Simulation summary

* InGaZnO4 in a low-density amorphous state at 5.53 g/cm³, In atom (bonded to 5 O; 4.00 Å from the defect) at an O vacancy holding one H (charge +1; as H on metal; the missing O was bonded to 1 Ga and 2 Zn; nearest metals Zn at 2.1 Å, Ga at 2.2 Å, Zn at 2.5 Å, Zn at 3.3 Å and Ga at 3.8 Å): DFT (r2SCAN) (remark: not checked against measurements; a learned potential made the glass; includes a lasting rearrangement of the glass; without the cell's charged background, about 0.2 eV higher per unit of positive charge; with the core hole its sign may differ) initial-state contribution to the In 1s binding energy shift from the average over In atoms in the defect-free film 0.25 eV, defect-induced initial-state shift in the In 1s binding energy of the same atom 0.35 eV